the gas-phase dissociative ionization e⁻ + Ag(O2CH) → Ag + O2CH⁺ (rearranged) + 2 e⁻ by B2GP-PLYP-D3(BJ)//ωB97X-D3(BJ) (remark: not checked against measurements) => thermochemical reaction threshold ΔE(0 K) 10.56 eV
substitutional I at the Si site 2.5 Å below the Ni/Si-terminated NiSi(111) surface, unit cell with b < a < c by r²SCAN+rVV10 on rescaled rev-vdW-DF2 geometries (remark: the same calculation in rev-vdW-DF2 missed its lab check on pure metals) => I_Si defect formation energy with chemical potentials fixed by gas-phase HI minus ½ H2 for I and the elemental solid for Si 3.52 eV, ΔE_seg (this site minus the equivalent site at 4.9 Å depth) -0.25 eV
helium–scandium neutral-atom pair in isolation, zero of energy at infinitely separated atoms, lowest electronic state obtained by scalar-relativistic LDA (remark: not checked against measurements) => interatomic potential energy U(r) at r = 1.2 Å 6.129 eV, interatomic potential energy U(r) at r = 1.3 Å 3.879 eV, interatomic potential energy U(r) at r = 1.4 Å 2.434 eV, interatomic potential energy U(r) at r = 1.5 Å 1.531 eV, interatomic potential energy U(r) at r = 1.6 Å 0.981 eV, interatomic potential energy U(r) at r = 1.8 Å 0.467 eV
O3 adsorbed on amorphous SiO2 with 4.1 OH per nm², coverage 0.69 per nm², intact by r²SCAN+rVV10 (remark: this method missed its lab check; one small patch, and a learned potential made the glass; the surface is metastable, as it has a lower form) => Ead (negative values indicate attraction to the surface) -0.39 eV